DFT results

crystal, symmetry, case, theory, remark, result
Sc4AgZn, P4/mmm, "(110) surface, 6.9 Å film", r2SCAN+rVV10, -, density of states within about 0.2 eV of the Fermi level 1.290 states/eV per atom
In8P4As3Sb, "P3m1, #156", "As-site S (site 3 of 3), 1 in 9", DFT-LDA, doubtful: it includes the strain energy of another functional's geometry, substitution energy -0.18 eV
Hf3S4Se2, "P31m, #157", "freestanding sheet, 3 layers", HSE06+D3, -, cleavage energy 0.25 J/m²
NbPt7, "C2/m, #12", "neutral Pt monovacancy (next to 1 Nb and 11 Pt), 32-atom cell, Pt-rich", MACE-MPA-0 (machine-learned potential), -, defect formation energy 1.54 eV
SrGeF, -, "(11-20)-cut slab, about 8 Å thick (on the ordered crystal's own axes), with Sn for the outermost Ge", rMS-RPBEl, -, ionization potential 3.38 eV
La3Y5Ge3Se5, Cm, -, PET-OMat-S (machine-learned potential), -, bulk modulus 64 GPa
Zr5AlC2, "P-6m2, #187", "Al-site Sn, 1 in 4", r2SCAN meta-GGA, -, density of states within about 0.4 eV of the Fermi level 0.482 states/eV per atom
TiV3, Cmcm, "(110) surface, 9.9 Å film", DFT (PBEsol), -, work function 3.56 eV
NbMo3S4Se4, "P-6m2, #187", -, vdW-DF2, -, elastic constant C33 41.31 GPa; elastic constant C44 6.67 GPa; Poisson's ratio (Hill average) 0.279
Nb3Ge2 (100) surface, "P4/mbm, #127", 3.4 Å film, DFT (PBEsol), -, work function 4.42 eV
Ti2Pd3, "Cmcm, #63", -, HSE06 hybrid DFT, -, density of states within about 0.2 eV of the Fermi level 0.489 states/eV per atom
SrNiH6 (11-20) surface, "R-3m, #166", 9.3 Å film, HSE06 hybrid DFT, -, calculated smallest direct gap 3.248 eV